First-principles data

compound  system  theory  shortest bond from adsorbate Ni to surface Ni [Å]  shortest bond from adsorbate Ni to surface Si [Å]  shortest bond from adsorbate C to surface Ni [Å]  Ni-C bond length within the adsorbate [Å]  C-O bond length within the adsorbate [Å]
Ni(CO)2 adsorbed on the Si-terminated NiSi2(111) surface pre-covered by 15.6 Ni nm⁻²  slab cell with a surface area of 1.15 nm²  rev-vdW-DF2  2.35  2.51  1.98  1.84  1.17